Relaxed structures from a DFT study of a regular Si-O bond near the interface of amorphous HfO2 on amorphous SiO2 (model 2)

They can include metastable forms and reference structures, such as a clean host or a free molecule. Learned potentials proposed many of the starting structures, and made any amorphous part.

A reaction's end (H2Hf40O150Si35), relaxed in r2SCAN:
227
Lattice="11 0 0 0 11 0 0 0 24.807" pbc="T T T"
O 3.124 1.652 0.009
Hf 7.718 1.759 0.322
O 4.949 9.331 0.381
O 2.421 9.852 0.394
O 7.251 8.023 0.491
Hf 1.413 0.703 0.665
O 0.739 7.634 0.715
O 8.711 3.326 1.045
Hf 6.636 4.501 1.087
O 5.322 6.159 1.138
Hf 8.611 9.272 1.301
O 4.533 3.832 1.432
Hf 10.531 4.185 1.479
Hf 4.51 1.852 1.621
O 0.29 2.2 1.614
Hf 3.366 5.537 1.621
O 8.227 0.226 1.729
Hf 5.399 8.031 1.817
O 3.371 7.742 1.947
O 6.514 2.266 2.006
O 1.553 4.489 2.149
Hf 1.552 8.683 2.148
O 0.659 10.641 2.217
O 9.892 8.519 2.503
O 2.736 1.241 2.58
O 7.383 5.273 2.663
O 6.82 9.225 2.824
O 5.092 0.305 2.894
O 10.244 5.489 2.985
Hf 7.048 0.375 3.362
Hf 0.66 1.392 3.516
O 1.151 7.247 3.583
O 3.255 5.655 3.667
O 5.4 7.209 3.908
Hf 1.254 5.169 4.015
Hf 10.104 7.299 4.03
O 2.285 9.634 4.134
Hf 3.596 0.195 4.314
O 0.001 3.205 4.342
Hf 7.171 5.537 4.551
O 10.182 0.771 4.74
O 7.542 1.794 4.688
O 8.229 7.31 4.794
O 7.872 10.15 4.906
O 1.964 1.344 5.035
O 5.492 4.437 4.986
Hf 6.455 8.604 5.007
O 4.446 1.903 5.065
O 10.711 8.894 5.248
O 4.977 10.01 5.236
O 8.115 4.086 5.399
Hf 4.242 6.018 5.413
O 10.969 5.979 5.492
Hf 9.435 2.606 5.643
O 2.407 4.549 5.659
Hf 1.649 8.962 5.939
Hf 6.169 2.697 5.955
O 6.253 6.664 6.134
Hf 9.469 10.377 6.098
Hf 2.9 2.745 6.223
O 3.044 7.499 6.196
O 2.803 10.429 6.792
O 6.04 0.93 7.023
O 6.319 8.913 7.039
O 8.918 1.094 7.082
O 10.011 3.81 7.213
O 4.53 3.183 7.255
Hf 0.079 5.563 7.394
O 0.312 10.13 7.445
O 8.898 8.949 7.49
Hf 4.859 10.277 7.496
O 7.153 3.293 7.74
O 4.383 5.727 7.661
O 0.983 7.557 7.729
O 1.823 2.21 7.787
Hf 7.468 7.368 7.76
O 9.389 6.475 8.026
O 1.839 5.049 8.272
Hf 2.964 6.885 8.342
Hf 1.69 0.225 8.611
Hf 7.295 1.252 8.69
Hf 10.45 8.589 8.715
O 3.926 8.675 8.745
Hf 5.338 4.188 8.816
O 7.008 5.569 8.801
Hf 8.719 4.311 8.923
O 3.62 0.556 8.973
O 6.119 10.566 9.064
Hf 1.501 3.424 9.526
O 10.713 4.605 9.499
O 8.812 2.449 9.643
O 7.297 8.082 9.565
O 0.506 1.56 9.746
O 5.857 2.349 9.65
O 3.533 3.505 9.988
O 1.707 9.632 10.013
O 10.224 10.042 10.146
O 8.012 0.189 10.405
O 2.95 6.806 10.399
O 10.734 7.434 10.375
O 5.23 5.334 10.541
Hf 4.351 1.443 10.731
Hf 9.822 1.026 10.844
O 8.655 5.427 10.793
Hf 3.521 8.792 10.795
Hf 6.596 9.644 10.789
Hf 6.846 6.519 10.974
O 5.336 8.023 11.202
O 4.612 10.449 11.167
O 1.501 4.54 11.262
Hf 10.633 5.451 11.403
Hf 3.494 5.075 11.643
O 2.607 1.72 11.729
Hf 0.295 9.002 11.654
O 9.982 3.373 11.925
O 7.85 8.214 11.966
O 0.311 0.463 12.239
O 5.73 1.686 12.178
O 2.163 9.055 12.607
O 8.479 1.44 12.692
O 0.399 7.069 12.667
O 6.731 10.449 12.78
Si 1.595 1.24 12.897
O 4.735 4.154 12.948
O 6.519 6.062 12.873
Si 6.876 1.07 13.042
O 7.452 3.676 13.037
O 9.919 9.318 13.025
Si 8.902 3.016 13.06
O 2.768 6.054 13.253
Si 8.608 8.465 13.363
Si 6.177 4.629 13.491
H 6.987 9.879 13.546
O 0.317 4.962 13.726
O 1.153 2.479 13.846
Si 1.301 6.301 13.806
O 2.376 0.253 13.932
Si 2.29 9.67 14.14
O 8.824 7.099 14.207
H 7.833 9.236 14.371
O 9.651 3.102 14.498
O 6.753 1.203 14.642
Si 0.212 3.556 14.559
O 3.609 8.992 14.743
O 6.316 4.607 15.109
O 1.065 9.363 15.183
O 1.307 6.847 15.337
O 5.843 9.891 15.649
Si 5.96 0.485 15.846
Si 8.801 7.029 15.834
O 4.462 1.09 15.996
Si 4.557 8.964 16.032
O 0.679 3.927 16.051
O 8.717 5.439 16.128
Si 0.666 8.108 16.152
O 5.029 7.459 16.334
O 10.089 7.853 16.31
Si 7.3 4.673 16.38
O 7.573 7.71 16.65
O 2.544 2.465 17.045
O 7.668 3.229 16.962
O 6.752 0.797 17.219
O 3.812 9.539 17.341
Si 3.979 1.846 17.355
Si 1.285 3.379 17.435
Si 6.238 7.087 17.352
O 6.467 5.506 17.5
O 1.111 8.318 17.699
Si 6.713 2.294 17.849
O 5.182 2.858 17.767
O 0.085 2.587 18.2
O 1.844 4.51 18.47
O 3.859 0.832 18.605
O 5.893 7.686 18.79
Si 3.632 10.256 18.782
Si 0.898 9.049 19.149
O 7.254 2.222 19.337
O 2.159 10.017 19.343
O 10.601 10.026 19.263
O 9.513 4.289 19.543
Si 10.515 3.002 19.663
O 4.67 9.696 19.873
Si 2.014 4.362 20.091
O 8.173 10.834 20.148
Si 5.371 8.288 20.187
Si 8.1 1.415 20.431
O 9.669 1.844 20.378
O 0.824 8.035 20.403
O 3.466 3.791 20.515
O 9.108 8.411 20.495
Si 9.51 9.961 20.462
O 0.819 3.359 20.57
O 7.825 6.199 20.57
Si 9.028 5.144 20.837
O 1.848 5.77 20.82
O 4.416 7.267 21.007
O 6.63 8.556 21.142
O 10.289 6.004 21.303
Si 7.953 7.655 21.291
Si 0.702 6.756 21.379
O 5.947 4.044 21.568
O 7.361 1.819 21.807
Si 4.363 3.921 21.858
O 10.05 10.37 21.926
O 8.535 4.144 22.009
Si 7.175 3.344 22.361
O 4.202 2.472 22.624
O 3.951 5.29 22.649
Si 4.37 6.882 22.596
O 0.908 7.074 22.938
O 8.292 7.522 22.87
O 3.888 10.74 23.173
O 5.824 6.96 23.277
O 3.508 8.075 23.331
Si 9.991 10.818 23.476
Si 4.238 1.245 23.662
O 0.411 0.487 23.844
O 8.85 0.918 23.798
O 6.859 3.235 23.947
Si 7.259 7 24.004
Si 3.684 9.447 24.207
Si 0.969 6.452 24.446
O 9.644 9.601 24.499
O 7.66 5.594 24.603
O 5.527 1.18 24.686
O 10.884 5.255 24.704
O 2.435 5.833 24.741

A reaction's end (H2Hf40O150Si35), relaxed in r2SCAN:
227
Lattice="11 0 0 0 11 0 0 0 24.807" pbc="T T T"
O 3.115 1.667 0.004
Hf 7.715 1.767 0.317
O 4.962 9.376 0.434
O 7.246 8.023 0.49
O 2.429 9.889 0.453
Hf 1.399 0.723 0.672
O 0.734 7.678 0.697
O 8.713 3.333 1.041
Hf 6.631 4.503 1.091
O 5.314 6.16 1.143
Hf 8.607 9.269 1.3
O 4.526 3.837 1.429
Hf 10.526 4.201 1.475
Hf 4.51 1.858 1.618
O 0.282 2.209 1.626
Hf 3.357 5.542 1.625
O 8.223 0.226 1.724
Hf 5.399 8.026 1.832
O 6.513 2.285 1.997
O 3.368 7.748 1.952
O 1.545 4.489 2.15
Hf 1.545 8.694 2.157
O 0.646 10.653 2.229
O 9.888 8.519 2.508
O 2.738 1.246 2.58
O 7.376 5.276 2.67
O 6.829 9.219 2.834
O 5.105 0.312 2.89
O 10.233 5.482 2.994
Hf 7.059 0.364 3.366
Hf 0.66 1.387 3.528
O 1.146 7.237 3.572
O 3.253 5.654 3.666
O 5.406 7.203 3.908
Hf 1.252 5.159 4.019
Hf 10.108 7.299 4.036
O 2.286 9.631 4.15
Hf 3.607 0.189 4.301
O 0.009 3.197 4.362
Hf 7.177 5.527 4.561
O 7.546 1.782 4.692
O 10.191 0.76 4.761
O 8.238 7.299 4.818
O 7.887 10.142 4.912
O 1.974 1.317 5.039
O 5.499 4.426 5.002
Hf 6.46 8.602 5.006
O 4.454 1.888 5.066
O 4.978 10.001 5.233
O 10.72 8.883 5.264
O 8.117 4.073 5.409
Hf 4.243 6.006 5.411
O 10.973 5.973 5.494
O 2.42 4.529 5.646
Hf 9.44 2.591 5.653
Hf 6.173 2.675 5.964
Hf 1.658 8.963 5.958
O 6.251 6.668 6.136
Hf 9.475 10.361 6.123
Hf 2.902 2.725 6.22
O 3.051 7.494 6.196
O 2.823 10.411 6.839
O 6.048 0.908 7.044
O 6.343 8.928 7.034
O 8.921 1.081 7.095
O 10.018 3.796 7.216
O 4.531 3.14 7.261
Hf 0.077 5.556 7.397
O 8.918 8.944 7.535
O 0.33 10.117 7.464
Hf 4.871 10.257 7.517
O 4.383 5.694 7.632
Hf 7.475 7.358 7.748
O 0.999 7.538 7.735
O 1.832 2.167 7.78
O 7.154 3.262 7.751
O 9.398 6.475 8.046
O 1.843 5.025 8.244
Hf 2.979 6.86 8.331
Hf 1.719 0.192 8.647
Hf 7.305 1.238 8.714
Hf 10.488 8.569 8.744
Hf 5.335 4.157 8.811
O 7.017 5.542 8.793
O 3.947 8.638 8.766
Hf 8.726 4.283 8.929
O 3.637 0.537 9.048
O 6.086 10.586 9.116
Hf 1.509 3.402 9.495
O 10.72 4.597 9.489
O 7.157 8.072 9.515
O 8.837 2.418 9.649
O 5.884 2.357 9.711
O 0.541 1.537 9.765
O 3.521 3.477 9.964
O 1.7 9.574 10.025
O 10.243 10.011 10.175
O 8.048 0.139 10.381
O 2.927 6.757 10.385
O 10.749 7.417 10.41
O 5.185 5.341 10.484
Hf 9.852 0.985 10.838
Hf 4.424 1.374 10.788
O 8.657 5.378 10.778
Hf 3.504 8.718 10.821
Hf 6.566 9.61 10.802
Hf 6.833 6.47 10.935
O 1.489 4.5 11.248
O 4.602 10.358 11.223
O 5.332 7.975 11.268
Hf 10.63 5.427 11.398
Hf 3.473 5.018 11.602
Hf 0.261 8.991 11.721
O 2.688 1.676 11.774
O 7.932 8.082 11.815
O 9.998 3.366 11.933
O 5.952 1.278 12.135
O 0.386 0.383 12.223
O 2.165 8.998 12.619
O 8.647 1.35 12.703
O 0.345 7.05 12.738
O 4.75 3.944 12.758
O 6.522 5.91 12.814
Si 1.645 1.184 12.904
O 7.237 10.146 12.885
O 7.459 3.54 13.034
O 9.816 9.379 13.038
Si 7.112 0.782 13.06
Si 8.939 2.96 13.068
O 2.764 5.995 13.234
Si 8.31 8.871 13.152
Si 6.143 4.468 13.393
O 0.344 4.91 13.735
O 1.156 2.415 13.841
Si 1.305 6.258 13.82
O 2.425 0.21 13.948
Si 2.349 9.626 14.139
O 9.669 3.086 14.512
O 7.938 8.141 14.523
O 6.894 1.091 14.613
Si 0.239 3.505 14.566
O 3.704 8.989 14.707
O 6.097 4.454 15.016
O 1.112 9.316 15.16
O 1.32 6.803 15.353
H 9.918 10.939 15.461
O 8.348 5.764 15.66
O 5.928 9.899 15.747
Si 8.495 7.384 15.838
Si 6.081 0.49 15.86
H 9.527 0.289 15.989
O 4.591 1.127 15.984
O 10.014 7.843 16.009
Si 4.627 8.973 16.018
O 0.716 3.864 16.058
Si 0.599 8.071 16.087
Si 7.16 4.763 16.183
O 5.132 7.48 16.309
O 7.716 3.389 16.825
O 2.636 2.471 17.052
O 7.607 7.792 17.139
O 6.91 0.901 17.184
Si 4.082 1.857 17.348
O 3.801 9.503 17.299
Si 1.351 3.351 17.443
O 6.394 5.49 17.41
Si 6.179 7.072 17.481
O 0.913 8.281 17.665
Si 6.84 2.416 17.774
O 5.271 2.877 17.778
O 0.161 2.56 18.233
O 1.884 4.508 18.463
O 3.939 0.802 18.565
Si 3.599 10.243 18.724
O 5.578 7.468 18.892
Si 0.821 9.072 19.096
O 7.433 2.366 19.248
O 2.081 10.06 19.181
O 10.537 10.056 19.244
O 9.59 4.304 19.543
Si 10.579 3.007 19.684
O 4.548 9.645 19.874
Si 2.044 4.398 20.087
O 8.147 10.905 20.127
Si 5.21 8.234 20.249
Si 8.14 1.491 20.392
O 9.727 1.863 20.418
O 0.81 8.093 20.386
O 3.497 3.849 20.527
O 7.832 6.198 20.506
O 9.033 8.454 20.476
Si 9.457 9.996 20.451
O 0.875 3.379 20.593
Si 9.051 5.169 20.809
O 1.839 5.818 20.779
O 4.257 7.294 21.142
O 6.543 8.506 21.093
Si 7.895 7.65 21.247
O 10.281 6.065 21.288
Si 0.701 6.803 21.356
O 5.943 4.111 21.605
O 7.349 1.884 21.741
Si 4.364 3.941 21.89
O 10.021 10.377 21.915
O 8.546 4.185 21.993
Si 7.185 3.387 22.351
O 4.209 2.466 22.61
O 3.917 5.269 22.731
Si 4.298 6.872 22.71
O 8.232 7.516 22.829
O 0.92 7.09 22.922
O 3.881 10.734 23.201
O 5.782 6.968 23.313
O 3.47 8.067 23.472
Si 9.969 10.821 23.465
Si 4.231 1.25 23.662
O 8.83 0.928 23.776
O 0.393 0.474 23.856
O 6.876 3.238 23.935
Si 7.236 7.003 23.999
Si 3.686 9.47 24.274
Si 0.956 6.483 24.44
O 9.613 9.603 24.484
O 7.646 5.597 24.597
O 5.523 1.195 24.682
O 10.863 5.295 24.709
O 2.409 5.847 24.757

A reaction's end (H2Hf40O150Si35), relaxed in r2SCAN:
227
Lattice="11 0 0 0 11 0 0 0 24.807" pbc="T T T"
O 3.122 1.648 0.006
Hf 7.716 1.752 0.32
O 4.947 9.324 0.376
O 2.419 9.847 0.389
O 7.252 8.017 0.489
Hf 1.412 0.699 0.663
O 0.738 7.628 0.715
O 8.711 3.32 1.039
Hf 6.633 4.495 1.082
O 5.321 6.155 1.134
Hf 8.611 9.266 1.3
O 4.531 3.828 1.426
Hf 10.53 4.18 1.474
Hf 4.509 1.847 1.618
O 0.289 2.195 1.613
Hf 3.364 5.533 1.615
O 8.226 0.221 1.728
Hf 5.398 8.026 1.814
O 3.369 7.737 1.944
O 6.512 2.263 2.001
O 1.552 4.484 2.144
Hf 1.551 8.678 2.146
O 0.659 10.637 2.216
O 9.893 8.515 2.501
O 2.735 1.237 2.577
O 7.38 5.264 2.659
O 6.818 9.219 2.821
O 5.091 0.3 2.891
O 10.243 5.483 2.98
Hf 7.047 0.367 3.361
Hf 0.659 1.387 3.514
O 1.151 7.241 3.583
O 3.255 5.649 3.661
O 5.398 7.203 3.905
Hf 1.253 5.163 4.011
Hf 10.103 7.293 4.027
O 2.285 9.629 4.131
Hf 3.596 0.19 4.311
O 0.001 3.199 4.342
Hf 7.171 5.529 4.547
O 10.181 0.764 4.738
O 7.54 1.786 4.687
O 8.227 7.303 4.783
O 7.87 10.142 4.903
O 1.965 1.338 5.033
O 5.491 4.431 4.985
Hf 6.454 8.596 5.006
O 4.447 1.896 5.064
O 10.708 8.886 5.245
O 4.978 10.005 5.233
O 8.114 4.078 5.397
Hf 4.241 6.011 5.407
O 10.965 5.97 5.488
Hf 9.434 2.599 5.643
O 2.409 4.545 5.654
Hf 1.648 8.956 5.934
Hf 6.169 2.69 5.956
O 6.255 6.656 6.132
Hf 9.466 10.371 6.096
Hf 2.901 2.741 6.22
O 3.044 7.494 6.192
O 2.802 10.422 6.79
O 6.039 0.924 7.025
O 6.314 8.904 7.038
O 8.916 1.086 7.082
O 10.009 3.802 7.214
O 4.53 3.178 7.253
Hf 0.073 5.557 7.39
O 0.311 10.127 7.436
O 8.893 8.942 7.488
Hf 4.858 10.269 7.494
O 7.154 3.283 7.741
O 4.381 5.722 7.659
O 0.98 7.551 7.721
O 1.824 2.205 7.784
Hf 7.462 7.358 7.764
O 9.382 6.468 8.02
O 1.834 5.045 8.267
Hf 2.961 6.879 8.337
Hf 1.687 0.221 8.605
Hf 7.29 1.244 8.695
Hf 10.449 8.586 8.706
O 3.926 8.668 8.743
Hf 5.337 4.185 8.816
O 7.006 5.559 8.797
Hf 8.715 4.301 8.925
O 3.617 0.546 8.978
O 6.119 10.556 9.063
Hf 1.497 3.421 9.521
O 10.707 4.6 9.498
O 5.852 2.343 9.646
O 8.811 2.436 9.644
O 7.288 8.073 9.571
O 0.506 1.557 9.744
O 3.529 3.502 9.983
O 1.699 9.622 10
O 10.219 10.043 10.13
O 7.994 0.185 10.434
O 2.944 6.803 10.393
O 10.722 7.426 10.364
O 5.23 5.333 10.541
Hf 4.349 1.437 10.732
Hf 9.824 1.012 10.845
O 8.648 5.423 10.794
Hf 3.514 8.788 10.789
Hf 6.593 9.634 10.791
Hf 6.846 6.517 10.993
O 5.323 8.018 11.213
O 4.611 10.443 11.177
O 1.497 4.536 11.259
Hf 10.627 5.447 11.404
Hf 3.491 5.069 11.636
Hf 0.288 8.985 11.641
O 2.613 1.719 11.739
O 9.978 3.38 11.928
O 7.825 8.218 11.984
O 0.307 0.485 12.24
O 5.739 1.682 12.166
O 2.152 9.057 12.599
O 8.484 1.437 12.695
O 0.407 7.064 12.656
O 6.757 10.438 12.798
Si 1.594 1.247 12.902
O 4.727 4.134 12.935
O 6.504 6.05 12.886
Si 6.885 1.074 13.036
O 7.449 3.669 13.041
O 9.912 9.332 12.982
Si 8.903 3.015 13.062
O 2.772 6.047 13.248
Si 8.585 8.518 13.382
Si 6.163 4.61 13.49
H 6.488 9.925 13.578
O 0.315 4.963 13.726
Si 1.304 6.298 13.799
O 2.364 0.249 13.937
O 1.162 2.487 13.855
Si 2.263 9.666 14.134
O 8.838 7.118 14.183
H 7.891 9.279 14.424
O 9.654 3.097 14.499
O 6.729 1.226 14.631
Si 0.212 3.56 14.563
O 3.578 8.978 14.742
O 6.283 4.574 15.109
O 1.036 9.357 15.172
O 1.315 6.847 15.329
O 5.813 9.909 15.564
Si 5.942 0.499 15.83
Si 8.793 7.027 15.805
O 4.446 1.098 15.999
Si 4.547 8.969 16.014
O 0.672 3.936 16.056
O 8.691 5.434 16.088
Si 0.657 8.097 16.146
O 5.032 7.471 16.32
O 10.088 7.816 16.321
Si 7.283 4.665 16.367
O 7.571 7.71 16.634
O 2.544 2.482 17.049
O 7.663 3.225 16.958
O 6.739 0.785 17.204
Si 6.24 7.09 17.34
O 3.841 9.56 17.334
Si 3.973 1.854 17.361
Si 1.279 3.388 17.438
O 6.457 5.507 17.486
O 1.119 8.32 17.687
Si 6.714 2.284 17.843
O 5.185 2.854 17.772
O 0.086 2.584 18.201
O 1.833 4.519 18.477
O 3.847 0.839 18.61
O 5.893 7.687 18.779
Si 3.642 10.26 18.782
Si 0.906 9.039 19.142
O 7.261 2.201 19.326
O 2.172 9.999 19.34
O 10.612 10.02 19.263
O 9.512 4.28 19.543
Si 10.516 2.995 19.665
O 4.685 9.701 19.867
Si 2.012 4.359 20.096
O 8.181 10.822 20.146
Si 5.378 8.288 20.179
Si 8.105 1.402 20.428
O 9.673 1.835 20.378
O 0.828 8.021 20.392
O 3.466 3.786 20.511
O 9.118 8.401 20.494
Si 9.52 9.951 20.461
O 0.819 3.353 20.573
O 7.827 6.192 20.568
Si 9.029 5.137 20.836
O 1.852 5.762 20.835
O 4.42 7.27 20.999
O 6.638 8.551 21.133
O 10.291 5.995 21.302
Si 7.959 7.649 21.287
Si 0.701 6.751 21.38
O 5.949 4.035 21.56
O 7.361 1.811 21.8
Si 4.365 3.917 21.854
O 10.056 10.36 21.926
O 8.535 4.136 22.008
Si 7.176 3.334 22.356
O 4.201 2.469 22.622
O 3.959 5.289 22.642
Si 4.372 6.882 22.588
O 0.901 7.078 22.937
O 8.295 7.517 22.867
O 3.885 10.736 23.169
O 5.825 6.964 23.271
O 3.506 8.072 23.324
Si 9.991 10.811 23.476
Si 4.236 1.241 23.659
O 0.408 0.486 23.844
O 8.845 0.908 23.794
O 6.858 3.226 23.941
Si 7.259 6.997 24
Si 3.682 9.443 24.203
Si 0.967 6.449 24.443
O 9.646 9.596 24.499
O 7.655 5.587 24.596
O 5.524 1.174 24.683
O 10.882 5.251 24.699
O 2.433 5.83 24.734

A reaction's end (H2Hf40O150Si35), relaxed in HSE06:
227
Lattice="11 0 0 0 11 0 0 0 24.807" pbc="T T T"
O 3.121 1.664 -0.001
Hf 7.726 1.771 0.302
O 4.957 9.375 0.434
O 2.431 9.889 0.443
O 7.239 8.028 0.481
Hf 1.407 0.723 0.669
O 0.747 7.675 0.691
O 8.731 3.326 1.028
Hf 6.632 4.498 1.093
O 5.318 6.155 1.157
Hf 8.61 9.27 1.274
O 4.525 3.837 1.428
Hf 10.537 4.199 1.471
Hf 4.52 1.86 1.604
O 0.295 2.206 1.631
Hf 3.36 5.54 1.628
O 8.213 0.219 1.71
Hf 5.4 8.024 1.827
O 6.519 2.303 1.961
O 3.374 7.748 1.951
Hf 1.556 8.693 2.149
O 1.55 4.491 2.15
O 0.659 10.652 2.225
O 9.87 8.516 2.496
O 2.75 1.239 2.573
O 7.379 5.25 2.677
O 6.818 9.218 2.833
O 5.121 0.339 2.897
O 10.247 5.479 2.993
Hf 7.07 0.351 3.367
Hf 0.664 1.383 3.526
O 1.14 7.245 3.562
O 3.246 5.661 3.667
O 5.413 7.194 3.909
Hf 1.249 5.163 4.016
Hf 10.108 7.303 4.024
O 2.294 9.635 4.152
Hf 3.616 0.193 4.295
O 0.006 3.187 4.356
Hf 7.171 5.52 4.561
O 7.54 1.772 4.687
O 10.193 0.76 4.761
O 8.235 7.287 4.802
O 7.893 10.13 4.904
O 1.983 1.318 5.031
O 5.492 4.426 5.004
Hf 6.463 8.596 5.003
O 4.451 1.884 5.078
O 4.981 9.999 5.229
O 10.722 8.886 5.258
O 8.088 4.053 5.421
Hf 4.24 6.001 5.412
O 10.975 5.98 5.486
Hf 9.434 2.586 5.647
O 2.419 4.521 5.635
Hf 6.172 2.674 5.967
Hf 1.659 8.963 5.954
O 6.255 6.668 6.134
Hf 9.476 10.358 6.121
Hf 2.904 2.724 6.22
O 3.041 7.486 6.199
O 2.824 10.403 6.849
O 6.345 8.925 7.03
O 6.047 0.91 7.051
O 8.918 1.08 7.081
O 10.011 3.798 7.205
O 4.533 3.145 7.257
Hf 0.067 5.554 7.388
O 8.928 8.932 7.528
O 0.329 10.116 7.46
Hf 4.876 10.255 7.519
O 4.375 5.693 7.631
O 0.989 7.534 7.734
O 1.837 2.162 7.781
O 7.142 3.26 7.766
Hf 7.473 7.357 7.752
O 9.381 6.451 8.033
O 1.833 5.025 8.235
Hf 2.971 6.857 8.327
Hf 1.72 0.191 8.645
Hf 7.296 1.245 8.721
Hf 10.493 8.577 8.745
Hf 5.325 4.154 8.815
O 7.005 5.543 8.796
O 3.943 8.633 8.761
Hf 8.719 4.287 8.923
O 3.629 0.526 9.062
O 6.087 10.584 9.117
Hf 1.502 3.406 9.488
O 10.714 4.596 9.48
O 7.177 8.071 9.521
O 8.837 2.416 9.64
O 5.87 2.354 9.716
O 0.545 1.539 9.764
O 3.51 3.479 9.969
O 1.693 9.558 10.018
O 10.248 10.018 10.174
O 8.048 0.143 10.378
O 2.929 6.76 10.381
O 10.74 7.424 10.408
O 5.18 5.334 10.488
Hf 9.85 0.987 10.832
Hf 4.422 1.363 10.797
O 8.654 5.383 10.762
Hf 3.506 8.72 10.808
Hf 6.573 9.607 10.803
Hf 6.827 6.47 10.933
O 1.481 4.505 11.236
O 5.333 7.975 11.248
O 4.61 10.351 11.227
Hf 10.623 5.428 11.388
Hf 3.467 5.018 11.599
Hf 0.26 8.989 11.718
O 2.695 1.659 11.79
O 7.915 8.08 11.828
O 9.977 3.388 11.938
O 5.956 1.271 12.134
O 0.381 0.385 12.217
O 2.158 9.002 12.621
O 8.646 1.359 12.701
O 0.342 7.041 12.729
O 4.742 3.952 12.764
O 6.524 5.901 12.808
Si 1.637 1.177 12.907
O 7.248 10.15 12.882
O 9.813 9.37 13.029
Si 7.116 0.784 13.058
Si 8.93 2.967 13.075
O 7.447 3.532 13.054
O 2.753 5.993 13.231
Si 8.309 8.872 13.156
Si 6.134 4.47 13.396
O 0.343 4.904 13.733
O 1.145 2.411 13.833
Si 1.297 6.252 13.815
O 2.398 0.204 13.962
Si 2.332 9.621 14.144
O 9.669 3.086 14.511
O 7.949 8.152 14.533
O 6.891 1.08 14.61
Si 0.238 3.502 14.562
O 3.688 8.994 14.715
O 6.085 4.469 15.017
O 1.097 9.303 15.161
O 1.302 6.798 15.345
H 10.078 0.047 15.718
O 8.331 5.773 15.67
O 5.911 9.905 15.749
Si 8.486 7.389 15.85
Si 6.076 0.492 15.858
O 4.592 1.136 15.988
O 10.005 7.835 16.036
Si 4.612 8.981 16.022
O 0.721 3.856 16.051
Si 0.59 8.062 16.091
Si 7.143 4.774 16.186
H 9.686 0.36 16.269
O 5.115 7.49 16.314
O 7.697 3.401 16.825
O 2.64 2.474 17.053
O 7.589 7.796 17.14
O 6.909 0.907 17.176
O 3.794 9.512 17.303
Si 4.08 1.856 17.353
Si 1.354 3.352 17.438
O 6.373 5.498 17.408
Si 6.162 7.079 17.48
O 0.918 8.274 17.664
Si 6.836 2.417 17.77
O 5.268 2.869 17.79
O 0.162 2.568 18.225
O 1.886 4.507 18.457
O 3.924 0.803 18.566
Si 3.594 10.244 18.729
O 5.566 7.47 18.893
Si 0.823 9.06 19.096
O 7.442 2.36 19.236
O 2.083 10.044 19.192
O 10.542 10.043 19.241
O 9.6 4.311 19.542
Si 10.585 3.012 19.676
O 4.554 9.651 19.871
Si 2.046 4.395 20.078
O 8.163 10.908 20.127
Si 5.209 8.239 20.247
Si 8.149 1.493 20.382
O 9.732 1.869 20.404
O 0.807 8.081 20.381
O 3.495 3.847 20.523
O 7.843 6.206 20.499
O 9.036 8.463 20.495
Si 9.47 9.999 20.452
O 0.881 3.375 20.583
Si 9.056 5.174 20.805
O 1.835 5.812 20.768
O 4.256 7.305 21.141
O 6.545 8.503 21.086
Si 7.896 7.652 21.247
O 10.282 6.064 21.295
Si 0.703 6.795 21.354
O 5.938 4.102 21.601
O 7.357 1.888 21.727
Si 4.359 3.94 21.884
O 10.045 10.39 21.906
O 8.539 4.189 21.978
Si 7.186 3.386 22.339
O 4.199 2.468 22.605
O 3.918 5.272 22.715
Si 4.296 6.875 22.704
O 8.218 7.511 22.828
O 0.932 7.076 22.917
O 3.883 10.735 23.197
O 5.774 6.963 23.317
O 3.475 8.073 23.465
Si 9.978 10.826 23.456
Si 4.231 1.251 23.653
O 8.83 0.917 23.762
O 0.392 0.485 23.859
O 6.89 3.239 23.923
Si 7.226 6.999 23.998
Si 3.689 9.472 24.268
Si 0.969 6.479 24.438
O 9.623 9.604 24.468
O 7.641 5.602 24.604
O 5.522 1.201 24.666
O 10.88 5.292 24.71
O 2.421 5.846 24.757
